Computed values

* W2ZrMoC4 (P2/m): r²SCAN+SOC density of states within about 0.2 eV of the Fermi level 0.448 states/eV per atom
* NiS2O7 (P-1): PET-OMat-S (machine-learned potential) volume 13.7 Å³ per atom
* Ge4SeTe3 (Pmc21), under biaxial strain of +1.5% in the (001) plane: rev-vdW-DF2 volume 27.3 Å³ per atom
* Hf2SiNi4Ge4 (Immm): MACE-MPA-0 (machine-learned potential) (remark: without LO-TO splitting) highest zone-center phonon frequency 255 cm⁻¹